DFT results

- La2RuGa2 in C2/m, No. 12: r2SCAN meta-GGA ratio of absorption cross-section to particle volume for a small sphere suspended in water at wavelengths of 400 to 700 nm 15 μm²/μm³, ratio of absorption cross-section to particle volume for a small sphere suspended in water at wavelengths of 700 to 1350 nm 4.5 μm²/μm³
- chalcopyrite AgGaSe2: r2SCAN shifted to the HSE06 gap computed optical absorption onset relative to E_g 0.16 eV, threshold energy for direct absorption of 10 per micrometer 2.72 eV, absorption coefficient at 589 nm from direct transitions 5.1 per μm, limiting efficiency of a 0.5-micrometre-thick solar cell based on the direct absorption spectrum 28.5 %
- MnTiO3 in Cmcm, No. 63: r2SCAN+U electron density-of-states effective mass 2.6 m_0, conduction-band effective DOS at 300 K 1e+20 cm^-3, energy of the next same-spin conduction band above the lowest conduction band 0.10 eV, m_h* 1.5 m_0, density-of-states mass m_d* for holes 2.6 m_0, effective density of states at the valence band edge at 300 K 1e+20 cm^-3
- C10H16Cl2N4 in C2/c, No. 15: HSE06 hybrid DFT computed minimum direct band gap 5.66 eV, computed band-gap energy (incl. SOC) 5.63 eV
- La2MnPt3Ge4 in P-4m2, No. 115: r2SCAN meta-GGA average partial charge on lanthanum by Bader partitioning 1.63 e, average partial charge on manganese by Bader partitioning 0.61 e, average partial charge on platinum by Bader partitioning -1.26 e, average partial charge on germanium by Bader partitioning -0.02 e
- La2Rh4PtSn3 in P-4m2, No. 115: r2SCAN meta-GGA computed band gap 0.00 eV
- Cu8Fe2O5(PO4)4 in C2, No. 5: r2SCAN+U magnetization M 0.00 μB/atom
- Ba2Pd4PtBi3 in P-4m2, No. 115: r2SCAN+rVV10 EFG tensor eigenvalue V_zz for Ba 1.50 ×10²¹ V/m², electric field gradient asymmetry η at the barium nucleus 0.83, unsigned quadrupole coupling constant (QCC) of Ba 8.56 MHz, maximum barium nuclear quadrupole resonance (NQR) frequency 4.75 MHz
- Ba4LuRe2O12 in R-3m, No. 166: HSE06 hybrid DFT magnitude of the largest Re magnetic moment within atomic spheres 0.22 μB
- Sc2Mg2IrIn6 in P4/mmm: r2SCAN meta-GGA average partial charge on scandium by Bader partitioning 1.34 e, average partial charge on magnesium by Bader partitioning 1.42 e, average partial charge on iridium by Bader partitioning -1.36 e, average partial charge on indium by Bader partitioning -0.69 e
- Mn2Pt5Cu in I4/mmm: r2SCAN meta-GGA plasma frequency 5.26 eV, root mean square (RMS) electron velocity on the Fermi surface 5.82 ×10⁵ m/s, electrical resistivity times electron MFP 11.1 ×10⁻¹⁶ Ω m², smallest intraband plasma frequency 4.68 eV, plasma frequency along the direction where it is highest 5.53 eV, ρλ product along the best axis 9.99 ×10⁻¹⁶ Ω m²
- Ra2GdNpO6 in Fm-3m, No. 225: r2SCAN+U opposite-spin valence band edge below the VBM 1.64 eV, energy of the other spin channel's band edge above the conduction band minimum 0.59 eV
- BiCrSe2 in R-3m, No. 166: r2SCAN+rVV10 color coordinate L* 72, a* (CIELAB colour) -2, CIELAB b* 1, C* (CIELAB color) 2
- BiFeO3 in C2/c, No. 15: HSE06 hybrid DFT computed minimum direct band gap 3.44 eV, computed band-gap energy (incl. SOC) 3.17 eV
- ZnTa2N4 in Fd-3m, No. 227: r2SCAN meta-GGA electron effective mass 0.25 m_0
- La8Te4SeS3 in R-3m, No. 166: r2SCAN+rVV10 EFG tensor eigenvalue V_zz for Se -0.60 ×10²¹ V/m², electric field gradient asymmetry η at the selenium nucleus 0.00, EFG tensor eigenvalue V_zz for S -0.15 ×10²¹ V/m², electric field gradient asymmetry η at the sulfur nucleus 0.86, unsigned quadrupole coupling constant (QCC) of S 0.248 MHz, maximum sulfur nuclear quadrupole resonance (NQR) frequency 0.138 MHz